Q: What does DD-PBE0 on HSE06 geometries give for Pt on Ge's site in rutile GeO2 in P42/mnm (charge +1, spin 1/2, about D2h symmetry, nucleus: Ge with 6 O at 1.87 to 1.93 Å, 3.47 Å from the atom with the most spin, mean of 4 alike)?
A: The quadrupole coupling eQVzz/h of ⁷³Ge is 18.8 MHz and the net spin on the atom (in its Voronoi cell) is -0.001 electrons.

Q: What does DD-PBE0 on HSE06 geometries give for a Ge-on-Al substitution adjacent to a Zr-on-Al substitution (Ge_Al–Zr_Al) in 2H-AlN (charge +1, spin 1/2, about Cs symmetry, nucleus: Ge with 4 N at 1.85 to 1.89 Å, part of the defect, 3.35 Å from the atom with the most spin) (remark: this charge is never the stable one)?
A: The quadrupole coupling eQVzz/h of ⁷³Ge is 12.2 MHz and the net spin on the atom (in its Voronoi cell) is 0.022 electrons.

Task: estimate the PBEsol on HSE06 geometries result for a Ge-on-Y substitution adjacent to an O self-interstitial (Ge_Y–O_i) in cubic Y2O3 (charge +2, spin 1/2, on the Y site with 6 O at a mean 2.28 Å, about C1 symmetry, nucleus: Ge with 5 O at 1.80 to 1.97 Å, part of the defect, 3.09 Å from the atom with the most spin).
Answer: quadrupole coupling eQVzz/h of ⁷³Ge -29.3 MHz and net spin on the atom (in its Voronoi cell) -0.002 electrons

Q: What does HSE06 give for a Ge-on-La substitution adjacent to a Ge-on-La substitution (Ge_La–Ge_La) in hexagonal La2O3 in P-3m1 (charge +1, spin 1/2, about C1 symmetry, nucleus: Ge with 4 O at 1.75 to 1.79 Å, part of the defect, 3.76 Å from the atom with the most spin) (remark: this charge is never the stable one)?
A: The quadrupole coupling eQVzz/h of ⁷³Ge is -21.2 MHz, the field-gradient asymmetry η is 0.76, the net spin on the atom (in its Voronoi cell) is 0.001 electrons and the net p spin on the atom (in its PAW sphere) is 0.001 electrons.

Q: What does r²SCAN on HSE06 geometries give for a Ge-on-Zr substitution adjacent to a Ge-on-Zr substitution (Ge_Zr–Ge_Zr) in monoclinic ZrO2 (charge -1, spin 1/2, about C1 symmetry, nucleus: Ge with 5 O at 1.85 to 1.97 Å, part of the defect, 4.15 Å from the atom with the most spin) (remark: this charge is never the stable one)?
A: The quadrupole coupling eQVzz/h of ⁷³Ge is -25.5 MHz and the net spin on the atom (in its Voronoi cell) is 0.001 electrons.

Task: estimate the DD-PBE0 on HSE06 geometries result for substitutional Be adjacent to substitutional Ge (Be_C–Ge_C) in diamond (C) (charge -1, spin 1/2, about C3v symmetry, nucleus: Ge with 3 C at 1.80 Å and 1 Be at 1.88 Å, part of the defect and with the most spin).
Answer: quadrupole coupling eQVzz/h of ⁷³Ge 8.18 MHz and net spin on the atom (in its Voronoi cell) 0.267 electrons

Q: What does HSE06 give for a Ge-on-Al substitution adjacent to a La-on-Al substitution (Ge_Al–La_Al) in alpha-Al2O3 (charge +2, spin 1/2, about C1 symmetry, nucleus: Ge with 6 O at 1.87 to 1.94 Å, part of the defect, 5.34 Å from the atom with the most spin)?
A: The quadrupole coupling eQVzz/h of ⁷³Ge is -5.06 MHz, the field-gradient asymmetry η is 0.35 and the net spin on the atom (in its Voronoi cell) is 0.000 electrons.

Task: estimate the HSE06 result for a F-on-C substitution adjacent to a Ge-on-Si substitution (F_C–Ge_Si) in 4H-SiC (4H polytype, charge 0, spin 1/2, on the hexagonal site of Si and the quasi-cubic site of C, about C1 symmetry, nucleus: Ge with 3 C at 1.95 to 2.06 Å, part of the defect, 3.53 Å from the atom with the most spin).
Answer: quadrupole coupling eQVzz/h of ⁷³Ge -24.9 MHz, field-gradient asymmetry η 0.66, net spin on the atom (in its Voronoi cell) 0.006 electrons, net s spin on the atom (in its PAW sphere) 0.001 electrons, net p spin on the atom (in its PAW sphere) 0.001 electrons and net d spin on the atom (in its PAW sphere) 0.002 electrons

Q: What does DD-PBE0 on HSE06 geometries give for a Ge-on-Ga substitution adjacent to a Zn-on-Ga substitution (Ge_Ga–Zn_Ga) in monoclinic Ga2O3 (charge +1, spin 1/2, on the Ga site with 4 O at a mean 1.84 Å and the Ga site with 4 O at a mean 1.84 Å, about C1 symmetry, nucleus: Ge with 4 O at 1.74 to 1.78 Å, part of the defect, 4.73 Å from the atom with the most spin)?
A: The quadrupole coupling eQVzz/h of ⁷³Ge is -19.3 MHz and the net spin on the atom (in its Voronoi cell) is 0.000 electrons.